| crystal | symmetry | functional | remark | formation energy per atom [eV atom⁻¹] |
|---|---|---|---|---|
| Hf2NbSb | Ama2 | PBEsol | - | -0.3 |
| trigonal TiSn2O6 | P-31m, #162 | RPA@r2SCAN | - | -2.2 |
| tetragonal MoIrCo6 | P4/mmm, #123 | SevenNet-0 (machine-learned potential) | - | 0.0 |
| Sc2PtCu2 | I4/mmm | HSE06 | - | -0.7 |
| trigonal SnTi3C2Se2 | P3m1, #156 | LDA | doubtful: it includes the strain energy of another functional's geometry | -0.7 |
| rhombohedral Nb3Mo2Cu2 | R3m, #160 | r2SCAN | - | 0.3 |
| orthorhombic Ta3NbW2Ru2 | Pmm2, #25 | PBEsol | - | -0.2 |
| Ba2Ir2Al7In | P2/m | r2SCAN | - | -0.5 |